Compound, System, Method, Remark, I_IR per cell (E ⊥ surface) [km/mol]
(101) surface of α-cristobalite SiO2 with 4.9 Q³ silanols/nm², "band of the Hf-N stretch of N bonded to two C and Hf (mixed with the torsion of CH3 bonded to C; one mode per cell) at the reacting site after the step O-H* + Hf(NEt2)4 → O-Hf(NEt2)3* + HNEt2, in-plane cell area of 1.6 nm²", DFT-PBEsol, "not checked against measurements; the product may have lower forms; less sure, as it couples to atoms that were held", 1.3
a-InGaZnO4 with 6.9 surface OH sites per nm², "band of the bend of OH bonded to Ga and In (the highest in wavenumber of 3 such; one mode per cell) at the reacting site before the step O-H* + AlMe3 → O-AlMe2* + CH4, in-plane cell area of 1.2 nm²", rev-vdW-DF2, "not checked against measurements; one small patch, and a learned potential made the glass", 4.7